r2SCAN gives ordered Ba$_{0.25}$Sr$_{0.75}$TiO$_3$ in I4mm, No. 107 a fixed-lattice dE_CBM/dT at 300 K of 0.29 meV/K, a zero-point renormalization of the conduction band minimum at fixed lattice parameters of -124 meV and a CB edge energy shift ΔE$_c$ at 300 K excluding lattice expansion of -55 meV. r2SCAN gives Pb2(SO4)F2 in C2/c a wavenumber of the most intense infrared band of 1057 1/cm, an intensity of the strongest IR band of 1492 km/mol, a total IR intensity of 5928 km/mol and a highest infrared-active longitudinal optical mode frequency of 1179 1/cm. r2SCAN gives Zn$_3$MnSe$_4$ in P$\bar{4}$3m, No. 215 a phonon free energy at 50 K of 26 meV atom⁻¹, a phonon free energy at 100 K of 21 meV atom⁻¹, a phonon free energy at 200 K of -1 meV atom⁻¹, a phonon free energy at 298 K of -34 meV atom⁻¹, a phonon free energy at 600 K of -180 meV atom⁻¹ and a phonon free energy at 1000 K of -433 meV atom⁻¹. PBEsol + SOC gives Sb$_2$AsTe in R$\bar{3}$m, No. 166 a T$_c$ (μ* = 0.10) of 7.9 K and a T$_c$ (μ* = 0.16) of 5.4 K. r2SCAN gives Sr4CaO5 in I4/m (at 300 K) a force from third-order IFCs as % of that from second-order IFCs at classical thermal displacements of 15, a 100 × τ$_{4ph}$⁻¹/τ$_{total}$⁻¹ for heat-carrying modes of 10 and a coherence contribution to lattice thermal conductivity in percent of 6. HSE06 + SOC gives electrons in alpha-YSF in P4/nmm a S at carrier concentration 1e+18 cm⁻³ and T = 900 K of -528 μV K⁻¹, a S at carrier concentration 1e+19 cm⁻³ and T = 900 K of -331 μV K⁻¹ and a S at carrier concentration 1e+20 cm⁻³ and T = 900 K of -150 μV K⁻¹. r2SCAN predicts that La$_2$GeMoO$_8$ in I$\bar{4}$, No. 82 has a V/N of 14 A^3/atom. r2SCAN + SOC predicts that electron transport in Ba$_8$Bi$_4$O$_{17}$ in P1, No. 1 (remark: The undoped crystal's own electrons and holes change the coefficient by 10 μV/K or more up to 10¹⁸ per cm³ at 900 K, and the second set's often at heavier doping and lower temperature too. Those values hang on the gap, and on giving electrons and holes the same relaxation time. r2SCAN usually makes a gap too narrow. HSE06 gives these bands a gap of 1.60 eV) has a largest ratio of power factor to scattering time at 300 K of 6.6 ×10¹⁰ W/(m K² s), a largest ratio of power factor to scattering time at 600 K of 16 ×10¹⁰ W/(m K² s) and a largest ratio of power factor to scattering time at 900 K of 21 ×10¹⁰ W/(m K² s). r2SCAN+U gives BaNi(SeO$_3$)$_2$ in C2/c, No. 15 (remark: without LO-TO splitting) an ω$_{max}$(Γ) of 844 1/cm. r2SCAN + SOC predicts that hole carriers in Ba$_4$P$_2$O in Cmce, No. 64 (remark: The undoped crystal's own electrons and holes change the coefficient by 10 μV/K or more up to 10¹⁸ per cm³ at 900 K, and the second set's often at heavier doping and lower temperature too. Those values hang on the gap, and on giving electrons and holes the same relaxation time. r2SCAN usually makes a gap too narrow. HSE06 gives these bands a gap of 1.58 eV) has a S at carrier concentration 1e+18 cm⁻³ and T = 300 K of 610 μV K⁻¹, a S at carrier concentration 1e+19 cm⁻³ and T = 300 K of 412 μV K⁻¹, a S at carrier concentration 1e+20 cm⁻³ and T = 300 K of 224 μV K⁻¹ and a S at carrier concentration 1e+21 cm⁻³ and T = 300 K of 71 μV K⁻¹. r2SCAN + SOC gives electron transport in laitakarite (Bi$_4$Se$_3$) (remark: The undoped crystal's own electrons and holes change the coefficient by 10 μV/K or more up to 10²⁰ per cm³ at 300 K, up to 10²¹ at 600 K and up to 10²¹ at 900 K, and the second set's often at heavier doping and lower temperature too. Those values hang on the overlap, and on giving electrons and holes the same relaxation time. r2SCAN can close a real gap. HSE06 gives these bands no gap) a largest ratio of power factor to scattering time at 300 K of 10 ×10¹⁰ W/(m K² s), a largest ratio of power factor to scattering time at 600 K of 29 ×10¹⁰ W/(m K² s) and a largest ratio of power factor to scattering time at 900 K of 38 ×10¹⁰ W/(m K² s). r2SCAN+U predicts that Bi2CoSnO6 in P21/c has a √⟨u_a²⟩ of Sn at 298 K of 0.065 Å, a u$_{rms}$(Sn) along b at 298 K of 0.065 Å, a square root of the c-axis mean-square displacement (MSD) of Sn at 298 K of 0.062 Å, a √⟨u_a²⟩ of O at 298 K of 0.091 Å, a u$_{rms}$(O) along b at 298 K of 0.096 Å and a square root of the c-axis mean-square displacement (MSD) of O at 298 K of 0.099 Å. r2SCAN predicts that PrMgPt in P$\bar{6}$2m, No. 189 has an rms vibrational amplitude of praseodymium along a single axis at T = 0 K of 0.038 Å, an rms vibrational amplitude of magnesium along a single axis at T = 0 K of 0.059 Å and an rms vibrational amplitude of platinum along a single axis at T = 0 K of 0.036 Å. r2SCAN+rVV10 predicts that Rb$_2$P$_2$S$_6$ in Immm, No. 71 has an isochoric specific heat capacity (298 K) of 0.508 kJ/(kg K). HSE06 predicts that Sr$_2$ZrF$_8$ in I$\bar{4}$2m, No. 121 has a clamped-ion dielectric permittivity ε(∞) of 2.15, an index of refraction (n) of 1.47, a n$_{max}$ − n$_{min}$ of 0.014, a R (below E$_g$) of 0.036 and an electronic polarisability of 11.4 Å³ per formula unit. r2SCAN predicts that Zn2Sn2AsP3 in C2 (at 600 K) has a median mean free path of heat-carrying phonons of 210 nm, a median heat-carrier speed of 2.8 km/s and a median lifetime of heat-carrying phonons of 71 ps. r2SCAN+U and HSE06 gives FeNbMoO$_6$ in P4$_2$nm, No. 102 a wavenumber of the most intense infrared band of 493 1/cm, an intensity of the strongest IR band of 4282 km/mol, a total IR intensity of 17364 km/mol and a highest infrared-active longitudinal optical mode frequency of 829 1/cm. r2SCAN gives K2Na2CeO4 in C2/m a mean on-site force constant Φ$_{ii}$ of K of 49 N/m, a mean on-site force constant Φ$_{ii}$ of Na of 79 N/m, a mean on-site force constant Φ$_{ii}$ of Ce of 279 N/m and a mean on-site force constant Φ$_{ii}$ of O of 105 N/m. HSE06 gives Ba3ZnB5O10(PO4) in Pmn21 a clamped-ion dielectric permittivity ε(∞) of 2.79, an index of refraction (n) of 1.67, a n$_{max}$ − n$_{min}$ of 0.035, a R (below E$_g$) of 0.063 and an electronic polarisability of 27.0 Å³ per formula unit. Experiment gives it a size of the birefringence of 0.033 (single crystal, at 1064 nm, minimum deviation). HSE06 + SOC predicts that electron transport in Ag$_2$Cu$_2$TiS$_4$ in I$\bar{4}$2m, No. 121 has a S at carrier concentration 1e+18 cm⁻³ and T = 300 K of -618 μV K⁻¹, a S at carrier concentration 1e+19 cm⁻³ and T = 300 K of -420 μV K⁻¹, a S at carrier concentration 1e+20 cm⁻³ and T = 300 K of -229 μV K⁻¹ and a S at carrier concentration 1e+21 cm⁻³ and T = 300 K of -84 μV K⁻¹. r2SCAN+U predicts that ZnNiF$_6$ in R$\bar{3}$, No. 148 (at a temperature of 300 K) has a median mean free path of heat-carrying phonons of 24 nm, a median heat-carrier speed of 3.2 km/s and a median lifetime of heat-carrying phonons of 7.8 ps. r2SCAN + SOC predicts that holes in Hf3Pd4As4 in Pm (remark: The undoped crystal's own electrons and holes change the coefficient by 10 μV/K or more up to 10²⁰ per cm³ at 300 K, up to 10²⁰ at 600 K and up to 10²¹ at 900 K, and the second set's often at heavier doping and lower temperature too. Those values, of which some even have their sign reversed, hang on the overlap, and on giving electrons and holes the same relaxation time. r2SCAN can close a real gap. HSE06 gives these bands no gap) has a largest ratio of power factor to scattering time at 300 K of 4.4 ×10¹⁰ W/(m K² s), a largest ratio of power factor to scattering time at 600 K of 6.7 ×10¹⁰ W/(m K² s) and a largest ratio of power factor to scattering time at 900 K of 7.6 ×10¹⁰ W/(m K² s). r2SCAN predicts that SrBiNbO$_6$ in P$\bar{3}$1c, No. 163 (remark: without LO-TO splitting) has an ω$_{max}$(Γ) of 690 1/cm. HSE06 gives nickel metaphosphate (NiP$_2$O$_6$) in C2/c, No. 15 a clamped-ion dielectric permittivity ε(∞) of 2.79, an index of refraction (n) of 1.67, a n$_{max}$ − n$_{min}$ of 0.018, a R (below E$_g$) of 0.063 and an electronic polarisability of 8.91 Å³ per formula unit.